compound & space group & functional & result \\
\hline
tetragonal Mg-W-Rh compound MgWRh$_2$ & P4/mmm, no. 123 & r2SCAN meta-GGA & work of adhesion at the interface with Mg(0001) calculated with the r2SCAN functional 3.15 J m-2 \\
Zr2CuGa3 & Cm & r2SCAN meta-GGA & work of adhesion at the interface with Mg(0001) calculated with the r2SCAN functional 1.78 J m-2 \\
tetragonal PrRu2Si2 & I4/mmm, #139 & r2SCAN meta-GGA & work of adhesion at the interface with Mg(0001) calculated with the r2SCAN functional 1.81 J m-2; W$_{ad}$/W$_{coh}$ with Mg(0001) (r2SCAN) 1.485 \\
tetragonal praseodymium osmium silicide PrOs$_2$Si$_2$ & I4/mmm, no. 139 & r2SCAN meta-GGA & work of adhesion at the interface with Mg(0001) calculated with the r2SCAN functional 1.78 J m-2; W$_{ad}$/W$_{coh}$ with Mg(0001) (r2SCAN) 1.453 \\
Pr2InH2 & I4/mmm & r2SCAN meta-GGA & work of adhesion at the interface with Mg(0001) calculated with the r2SCAN functional 1.14 J m-2 \\